Simulation summary

Crystal; Space group; Functional; Remark; Theoretical band gap on the k-point mesh, which may exceed the true gap (0 if below 0.1 eV) [eV]
triclinic Ca2IrCrO6; P-1; DFT (r2SCAN); -; 0.00
orthorhombic RbBaNiO3; Cmce; PBE+U; -; 1.92
tetragonal Cs4K2Fe2O5; P42/mnm; PBE+U; -; 1.71
Sr3BiNiO6; C2/c; PBE+U; -; 0.33
monoclinic Ag2MnSe2O8; C2/c; PBE+U; -; 1.00
tetragonal CaCu2VF8; I-4; PBE+U; -; 0.00
cubic Cr6Fe16Si7; Fm-3m; DFT-PBE; -; 0.00
orthorhombic K3Fe2O4; Fdd2; PBE+U; -; 1.95
Co5SbO8; R-3m; PBE+U; -; 0.00
monoclinic YFe2O4; C2; DFT (r2SCAN); -; 0.42
KCoPbO4; Pnma; PBE+U; -; 0.64
monoclinic Co2NiP2O8; P21/c; PBE+U; -; 3.06
CsRb2V3O6; P1; PBE+U; -; 1.14
tetragonal ErFe9Ge2; I41/amd; DFT-PBE; 4f levels left out; 0.00
FeNiGeO4; Pnma; DFT (r2SCAN); -; 0.25
monoclinic MnFe3P2; Pm; DFT-PBE; -; 0.00